Computed values

[B3LYP-D4/C-PCM] third transition state in the aqueous cleavage of the Ge-O bond of Ge(OH)F2-OSiH3 (a cluster model of SiGe's oxide) by F⁻, 3 further explicit waters, etchant at 1 mol/L, associative path; at this point: Ge-F forms and H transfer: Ge-O distance (bond to the leaving group) = 1.837 Å, magnitude of the imaginary frequency = 180 cm-1, Ge-F distance (forming bond) = 2.222 Å, angle between the forming bond and the bond to the leaving group = 179 degrees
[B3LYP-D4/C-PCM] first intermediate in the aqueous cleavage of the Ge-O bond of GeF3-OSi(OH)3 (a cluster model of a silicate of Ge) by HF, 3 further explicit waters, etchant at 1 mol/L, associative path; at this point: adduct: Ge-O distance (bond to the leaving group) = 1.757 Å